reaction SiH4* → SiH3* + H* on Si-terminated CoSi2(111) precovered with 0.7 iPr-dad per nm², 1.49 nm² cell, iPr-dad: 1,4-diisopropyl-1,4-diazabutadiene / r2SCAN+rVV10//rev-vdW-DF2 (remark: not checked against measurements) / reaction energy with each species adsorbed separately: -1.39 eV
interstitial H near the interface of amorphous SiO2 on β-Ga2O3(010), 2.1 Å into the β-Ga2O3 from interface 2, bonded to 1 O at charge +1, bonded to 1 O at charge -1 / HISS (remark: one site in one model; shallow levels aren't counted; the H stays a proton, with its electrons on the stack's own atoms) / favored defect charge state with the Fermi level at EV of β-Ga2O3: 1 e / most stable charge state q with Fermi level at the conduction-band minimum of β-Ga2O3: -1 e
monoclinic zirconia [#14], Cl_O–H_i pair, charge +1, spin 1/2, on the O site with 3 Zr at a mean 2.09 Å, about C1 symmetry, nucleus: Zr with 6 O at 2.11 to 2.27 Å and 1 Cl at 2.44 Å, with the most spin / r2SCAN on HSE06 geometries (remark: hardly checked against measurements for such a metal; this charge is never the stable one; the orbital term is left out, and may be large; the isotropic part lacks core polarization; in a test radical the isotropic part was over 25% off the all-electron value) / ⁹¹Zr anisotropic hyperfine coupling constant b (A∥ = a + 2b): 10.1 MHz
the gas-phase oxygen transfer Ir(hfac)(CO) + N2O → IrO(hfac)(CO) + N2, hfac: hexafluoroacetylacetonate / ωB97X-D3(BJ) / entropy of activation at 298 K and 1 bar (singlet pathway, from separated reactants): -141.0 J/(mol K) / ΔZPE‡ (singlet, relative to separated reactants): -5.9 kJ/mol
silicon nitride cluster model SiF3-N(SiH3)2 in the second intermediate state of its Si–N bond-breaking reaction with HF in water, 4 further explicit waters, etchant at 1 mol/L, associative path; at this point: adduct / ωB97M-V/SMD//B3LYP-D4 / Wiberg bond index of the Si–N bond to the leaving group: 0.46 / IAO partial charge of the central Si: 2.05 e / IAO atomic charge on the departing N atom: -1.12 e
hydroxylated (0001) slab of hexagonal La2O3 bearing 10.0 OH per square nanometer of surface, reaction O-H* + O-ZrCl3* → (O)2ZrCl2* + HCl (later ligand exchange; following O-H* + ZrCl4 → O-ZrCl3* + HCl; the grafted Zr is bonded to one O and two OH of the surface), surface supercell of 1.20 nm² / ωB97M-V//r2SCAN+rVV10 (remark: r2SCAN+rVV10 missed its lab check on barriers; a lower path may exist; may be largely strain; other bonds change too) / activation energy barrier (Ea): 1.96 eV / reverse activation barrier with an intermediate as starting state: 0.67 eV
silicon carbodiimide nitride [#41], point defect Nb_Si / HSE06 / nearest-neighbour distance dNN of Nb (neighbour: N), charge -2: 1.90 Å / displacement of Nb from the lattice site in charge state -2: 0.78 Å
monoclinic hafnium oxide [#14], Zr_Hf–Cu_i pair, charge 0, spin 1/2, about C1 symmetry, nucleus: Hf with 7 O at 2.07 to 2.27 Å and 1 Cu at 2.72 Å, 3.39 Å from the atom with the most spin / HSE06 (remark: this charge is never the stable one) / Voronoi atomic spin population ρ: 0.080 electrons / integrated p spin density inside the atomic PAW sphere: 0.001 electrons / atomic d spin population ρd (PAW sphere): 0.069 electrons
hydroxylated (0001) surface of α-Al2O3 at a bridging OH coverage of 15.3 nm⁻², band of the O-H stretch of hydrogen-bonded OH bonded to two Al (3 modes per cell) at the reacting site after the step O-H* + SiCl4 → O-SiCl3* + HCl, simulation cell of 1.4 nm² / GGA-PBEsol (remark: such values missed their lab check in r2SCAN+rVV10; the product may have lower forms) / intensity-weighted mean harmonic frequency: 3626 cm-1
iridium oxide [#136], vacancy-assisted La migration, substitutional on the Ir site, paired with V_Ir / RPBE on r2SCAN geometries (remark: the same calculation in r2SCAN missed its lab check; a structure wasn't relaxed in its final electronic state) / Q at fixed vacancy concentration: 3.31 eV
bilayer van der Waals heterostructure of CdCl2 on GaSe in the antiparallel AbbA BaC configuration, stacking notation starts at the bottom, capitals mark anions, common in-plane lattice imposed on the layers / LDA (remark: not checked against measurements) / valence band edge referenced to the upper vacuum level: -5.918 eV / CBM energy referenced to the top-surface vacuum level: -4.116 eV
Cu(100), with half a layer of Cl in fourfold hollows (c(2×2)), recoil ejection of CuCl from the surface, outward-normal kick to the whole CuCl group incl. shared ligands, 8 Cu-Cu, 1 Cu-Cl and 3 Cl-Cu bonds to the surface, Cu 1.66 Å below the highest atom, 1.01 nm² cell, 0 K / r2SCAN molecular dynamics (remark: not checked against measurements) / outward translational energy of desorbed CuCl (estimated, 6.222 eV recoil): 0.22 eV / outward translational energy of desorbed CuCl (estimated, 6.273 eV recoil): 0.37 eV / outward translational energy of desorbed CuCl (estimated, 6.669 eV recoil): 1.18 eV
cubic yttrium oxide [#206], point defect Zn_Y, charge -2, spin 1/2, on the Y site with 6 O at a mean 2.28 Å, about C1 symmetry, nucleus: O with 1 Zn at 2.01 Å and 3 Y at 2.23 to 2.29 Å, 2.01 Å from the atom with the most spin / r2SCAN on HSE06 geometries (remark: this charge is never the stable one) / ¹⁷O CQ: -2.16 MHz / Voronoi atomic spin population ρ: 0.073 electrons
β-silicon nitride, Al_Si–B_Si pair, lowest formation energy configuration for each q / HSE06 (remark: the supercell may bias an open shell's anisotropy; not checked against measurements) / linear strain dependence of the formation energy under in-plane biaxial tension on (001), defect charge -1, Fermi level pinned at the valence band edge: 26 meV/% / strain derivative of the defect formation energy for uniaxial stress along [100] (tensile strain positive), charge state -1, EF at the VBM, minimum over defect orientations: -10 meV/% / max. dE_f/dε over orientations (uniaxial stress ∥ [100], tensile ε > 0, q = -1, EF = E_VBM): 30 meV/%
a Si dangling bond (backed by three Si) near the interface of SiO2 on Si(001), 0.7 Å into the Si from interface 2, total charge 0, reaction: Si-H + H2O → Si-OH + H2 / HISS (remark: one path at one site in one model; not checked against measurements) / forward activation energy: 1.84 eV / barrier height for the reverse reaction: 1.99 eV / ΔE_rxn: -0.15 eV
low-density a-InGaZnO4 model with ρ = 5.24 g·cm⁻³, O atom (neighbours Ga at 1.75 Å (which has 4 O), Zn at 1.90 Å (4 O), In at 2.16 Å (4 O); 3.3 Å from the defect) at an O vacancy with one H 2.5 Å away (charge -1; as H on metal; the missing O was bonded to 2 In and 2 Zn; the metals nearest to the vacant site are In at 1.7 Å, Zn at 1.8 Å, In at 2.1 Å, Zn at 2.3 Å and Ga at 3.4 Å) / LAK ΔSCF on r2SCAN geometries (remark: not checked against measurements; a learned potential made the glass; it may ionize in a larger cell; metals trap two of the electrons, and in HSE06 such forms are almost never as stable as charge +1; without the cell's charged background, about 0.2 eV higher per unit of positive charge) / O 1s chemical shift in binding energy, referenced to the average of all O sites in the defect-free film: -0.48 eV
reaction CuI* + Al* → AlI* + Cu* on Al-terminated θ-CuAl2(001) precovered with 15.7 Al per nm², A = 1.46 nm² / harmonic transition-state theory on RPBE//rev-vdW-DF2 (remark: the surface itself rearranges; it may split as it lands; the barrier may be too low, as DFT didn't follow the whole path; DFT didn't follow the whole path) / log10 of the forward rate coefficient in s⁻¹ per surface site at 200 °C, for unit coverages of the reactants: 7.1 / log10 of the forward rate coefficient in s⁻¹ per surface site at 300 °C, for unit coverages of the reactants: 8.1 / log10 of the forward rate coefficient in s⁻¹ per surface site at 400 °C, for unit coverages of the reactants: 8.7
amorphous 4:1:1 indium-gallium-zinc oxide, Zn atom (bonded to 4 O; 3.85 Å from the defect) at an O vacancy (charge 0; the missing O was bonded to 3 In and 1 Zn; nearest metals In at 1.9 Å, In at 2.2 Å, Zn at 2.5 Å, In at 2.6 Å and Ga at 3.2 Å) / r²SCAN (remark: such values missed their lab check; a learned potential made the glass) / ⁶⁷Zn quadrupole coupling constant (C_Q): -30.7 MHz / asymmetry ηQ of the quadrupole coupling tensor: 0.66
ordered Mg0.125Zn0.875Se [#216], point defect Re_Mg, alloy with ordered site occupancies / r²SCAN / nearest-neighbour distance dNN of Re (neighbour: Se), charge +3: 2.36 Å / displacement of Re from the lattice site in charge state +3: 0.03 Å / nearest-neighbour distance dNN of Re (neighbour: Se), charge +2: 2.39 Å / displacement of Re from the lattice site in charge state +2: 0.02 Å / nearest-neighbour distance dNN of Re (neighbour: Se), charge +1: 2.41 Å / displacement of Re from the lattice site in charge state +1: 0.01 Å
diffusion of the pair of substitutional S and a vacancy on Rh sites along the Σ5 (310)[001] symmetric tilt grain boundary in CsCl-type RhAl / r²SCAN (remark: not checked against measurements; a path might leave an antisite behind) / Em along [1-30]: 4.92 eV / lowest activation energy for migration along the boundary minus that in the bulk: -1.41 eV / migration barrier in the easiest direction minus the bulk's, plus the segregation energy: -3.97 eV
nickel disilicide [#225], bound H–vacancy pair, with the vacancy on the Ni site, / r2SCAN+rVV10 on rescaled r2SCAN geometries (remark: not checked against measurements) / common logarithm of the vacancy content per matrix atom that puts half of the H in H–vacancy complexes at 100 °C: -10.4 / common logarithm of the vacancy content per matrix atom that puts half of the H in H–vacancy complexes at 400 °C: -6.4 / common logarithm of the vacancy content per matrix atom that puts half of the H in H–vacancy complexes at 800 °C: -4.2
appearance of Cl⁺ from gaseous MoF2Cl4 under electron impact (co-products: MoF2Cl3 + 2 e⁻) / CCSD(T)//ωB97X-D3(BJ) (remark: not checked against measurements; some of this molecule's thresholds have a large triples correction) / 0 K thermochemical threshold energy: 14.36 eV
(NH2 + H)/AlN(10-10) at a coverage of one NH2 on each surface Al and one H on each surface N, reaction N-H* + Ti(NMe2)4 → N-Ti(NMe2)3* + HNMe2 (first ligand exchange), simulation cell of area 0.93 nm² / r2SCAN+rVV10 (remark: this method missed its lab check on barriers; other bonds change too; the path ends above the lowest product, and the step's own rise may be far lower) / effective barrier with desorption included (largest climb from any state to a later one along the reaction path): 1.39 eV
luzonite Ga0.75Al0.25As [#215], point defect Ta_Ga, alloy with ordered site occupancies / DD-RSH-CAM / lowest stable charge state q: 0.00 e